With LDA, we obtain for GaInN2 (Pmc2_1, #26) a hole eff. mass (directional harmonic avg.) of 0.208 m0.
With SG4, we obtain for Zr2Sr2N5 (P4/mmm, #123) a lowest optical phonon frequency at Γ (imaginary shown as negative) of 75.81 cm⁻¹.
With v2-sregTM, we obtain for Al6As5Sb (Pm) (remark: doubtful) a m_e* of 0.32 m0.
With SevenNet-0 (machine-learned potential), we obtain for CuPbF6 (P-31c) an elastic stiffness constant C44 of 23.87 GPa, a ν (Hill average) of 0.197, a polycrystalline longitudinal sound velocity of 3.002 km/s, a v_t (polycrystal) of 1.844 km/s and a Debye temperature Θ_D from the average sound velocity of 246.1 K.
With rVV10, we obtain for C2Cl6Zn (P2_1/c, #14) (at 2 GPa) a m_e* of 1.17 m0.
Calculations on Co4Pd3Cu (Immm) with MACE-MPA-0 (machine-learned potential) yield a bulk modulus K of 173 GPa.
Calculations on KHCl2 (R-3m) with HSE06 yield a volume per atom of 32 Å3/atom.
Experiment gives unstrained ZnSiP2 (I-42d) a refractive index of 3.06 (at 900 nm, in the basal plane, 300 K). With TASK, we obtain for ZnSiP2 (zinc silicon diphosphide) (Pna2_1, #33) (+1.5% uniaxial strain along [100]) a strong optical absorption onset E_onset at 10 μm⁻¹ of 3.405 eV, a reflectivity R(λ = 589 nm) of 26.23 %, a 589 nm refractive index of 3.099, an imaginary refractive index (589 nm) of 0.000, a 193 nm refractive index of 2.251 and an imaginary refractive index (193 nm) of 2.678.
With PBEsol, we obtain for In2Cu3 (Cmce, #64) a volume per atom of 16 Å3/atom.
Calculations on Li2Ga2Se3Te (C2) with RS-DDH yield a theoretical energy band gap of 3.1 eV.
With PBEsol, we obtain for Sc5AsBi4 (Immm, #71) an E_f of -0.8 eV/atom.
With r2SCAN, we obtain for La2PO2 (I4/mmm, #139) an E_f of -2.9 eV/atom.
With PBEsol, we obtain for SnInTi4C2 (P-6m2, #187) an E_f of -0.8 eV/atom.
Calculations on TaHfSe4 (P-3m1, #164) with optB88-vdW yield a volume per atom of 24 Å3/atom.
Calculations on Pb5SnZnSe7 (R3m) (+2% uniaxial strain along [0001]) with PBEsol yield a volume per atom of 27 Å3/atom.
Calculations on MoMnF5 (C2/c) with PBEsol yield a theoretical energy band gap of 1.0 eV.
In experiments on unstrained PtMn (P4/mmm), the ordered moment is 4.3 μB (for Mn, neutron diffraction). Calculations on PtMn (P4/mmm) (+1.5% uniaxial strain along [100]) with PBEsol (remark: doubtful: the run may have ended in a false, metastable or unconverged electronic or spin state) yield a density of electronic states g(E) within roughly 0.4 eV on either side of the Fermi level of 0.619 states/eV per atom and a maximum atom-resolved spin moment of 3.538 μ_B.
Calculations on K5AgAs2 (R-3m) with r2SCAN yield a bulk modulus K of 20 GPa.
Calculations on Mg5S4Te (I-4) with r2SCAN yield a volume per atom of 24 Å3/atom.
With HSE06, we obtain for 2H-copper(I) chromite (-1.5% biaxial strain in the (0001) plane) a net magnetic moment μ of 0.8 μB per atom.
With r2SCAN+D3(BJ), we obtain for Pb4H6Cl10Si4 (P-1, #2) (-2.4% uniaxial strain along [100]) a distance from Pb to its farthest first-shell neighbor of 1.774 Å and a mean transverse normal strain of 0.294 %.
With r2SCAN, we obtain for Cu5Co7 (P3m1) a density of electronic states g(E) within roughly 0.4 eV on either side of the Fermi level of 0.648 states/eV per atom, a degree of spin polarisation around E_F of -56.72 % and a maximum atom-resolved spin moment of 1.925 μ_B.
Calculations on CuRbGe2 (P4_2/mmc, #131) with PBEsol (remark: doubtful: it relaxed to a cell whose proportions differ from the given one's by over 8%) yield a hole eff. mass (directional harmonic avg.) of 0.179 m0.
Calculations on PtGe (platinum monogermanide) (P6_3/mmc, #194) with PBEsol (remark: doubtful) yield a mean Fermi velocity ⟨v_F⟩ of 7.829 10⁵ m/s.
Calculations on HfNF (R-3m, #166) with SevenNet-0 (machine-learned potential) yield a lowest optical phonon frequency at Γ (imaginary shown as negative) of 95.12 cm⁻¹.
Calculations on Ir5Pd (P4/mmm) with PBEsol yield a density of electronic states g(E) within roughly 0.2 eV on either side of the Fermi level of 1.048 states/eV per atom, a Voigt–Reuss–Hill shear modulus of 193.8 GPa, a Hill-averaged Young's modulus of 489.9 GPa, an elastic stiffness constant C11 of 642.3 GPa, an elastic stiffness constant C12 of 178.0 GPa and an elastic stiffness constant C13 of 237.4 GPa.
With LDA, we obtain for Ga3AlTeSe3 (P3m1) (at 3 GPa) a theoretical energy band gap of 0.4 eV.
With PBEsol, we obtain for Cs2N3I (P4/mbm, #127) an E_f of -0.7 eV/atom.
Calculations on CrFeIr2 (Pmmm) with PBEsol yield a volume per atom of 13 Å3/atom.
Calculations on NiPt7 (Fm-3m, #225) (no spin) with r2SCAN yield a density of electronic states g(E) within roughly 0.4 eV on either side of the Fermi level of 1.595 states/eV per atom.
Calculations on SnGe5Se3TeS2 (Cm, #8) with PBEsol yield a volume per atom of 23 Å3/atom.
Calculations on NiHfGe2 (Pmn2_1, #31) with PBEsol yield a volume per atom of 16 Å3/atom.